Calculated properties

Mo(110)/w-Al0.67Sc0.33N(0001)/Mo(110) capacitor in short circuit, 8 cation planes thick, ordered alloy with zigzag chains of the rarer cation, bcc Mo strained to fit the film, single domain, with Y in place of all the outermost cations at its top interface by spin-polarized r2SCAN+rVV10 on geometries relaxed without spin (remark: not checked against measurements; an interface reacted; an energy is sensitive to spin) -> energy of the up-polarized state relative to the down-polarized state 0.12 J/m2
Pt(111)/Pca2_1-Hf0.5Zr0.5O2(111)/Pt(111) junction in short circuit, 6 cation planes thick, ordered alloy, fcc Pt strained to fit the film, abrupt single-domain model, polarization counted from cubic fluorite, with 1 O added for each outermost cation at its top interface by RPBE on r2SCAN+rVV10 geometries (remark: not checked against measurements; an electrode reconstructed; an energy is sensitive to the k-mesh) -> energy of the up-polarized state relative to the down-polarized state -0.26 J/m2
(001)-oriented polar orthorhombic HfO2 (space group Pca2_1) between short-circuited titanium-terminated TiN(111) electrodes, 8 cation planes thick, rock-salt TiN strained to fit the film, abrupt single-domain model, polarization counted from cubic fluorite, with 1 O added for each outermost cation at its top interface by PBEsol with a finer k-mesh on r2SCAN+rVV10 geometries (remark: not checked against measurements) -> energy of the up-polarized state relative to the down-polarized state -0.44 J/m2
(001)-oriented polar orthorhombic Hf0.5Zr0.5O2 (space group Pca2_1) between short-circuited oxygen-terminated RuO2(100) electrodes, 8 cation planes thick, ordered alloy, rutile RuO2 strained to fit the film, abrupt single-domain model, polarization counted from cubic fluorite, with 1 O removed for each outermost cation at its top interface by spin-polarized r2SCAN+rVV10 on geometries relaxed without spin (remark: not checked against measurements; an electrode reconstructed; an energy is sensitive to spin) -> energy of the up-polarized state relative to the down-polarized state 0.33 J/m2
(001)-oriented polar orthorhombic ZrO2 (space group Pca2_1) between short-circuited (110)-oriented tungsten electrodes, 8 cation planes thick, bcc W strained to fit the film, abrupt single-domain model, polarization counted from cubic fluorite, with 1/2 O added and 1/2 H added for each outermost cation at its top interface by PBEsol with a finer k-mesh on r2SCAN+rVV10 geometries (remark: not checked against measurements) -> energy of the up-polarized state relative to the down-polarized state 0.08 J/m2
zero-bias junction of w-AlN(0001) with Ti-terminated TiN(111) on both sides, 8 cation planes thick, rock-salt TiN strained to fit the film, abrupt single-domain model, with 1/3 N added for each outermost cation at its top interface by PBEsol with a finer k-mesh on r2SCAN+rVV10 geometries (remark: not checked against measurements) -> energy of the up-polarized state relative to the down-polarized state -1.67 J/m2